diamond cubic Si (Fd-3m), Ge on Si's site next to interstitial C, charge +1, spin 1/2, about Cs symmetry, nucleus: Si with 1 C at 1.77 Å and 2 Si at 2.29 Å, 1.77 Å from the atom with the most spin | r2SCAN on HSE06 geometries (remark: sensitive to the k-mesh; rough, as it's sensitive to the k-mesh; the isotropic part lacks core polarization) | isotropic ²⁹Si hyperfine coupling a: 30.5 MHz | axial ²⁹Si hyperfine coupling b (A∥ = a + 2b): 0.52 MHz
4H-SiC (No. 186), Co interstitial (Coᵢ), 4H polytype, charge +1, spin 1, about C3v symmetry, nucleus: Si with 4 C at 1.87 to 1.88 Å, 3.96 Å from the atom with the most spin, mean of 3 alike | PBEsol on HSE06 geometries (remark: the isotropic part lacks core polarization) | isotropic ²⁹Si hyperfine coupling a: -17.4 MHz | axial ²⁹Si hyperfine coupling b (A∥ = a + 2b): -2.35 MHz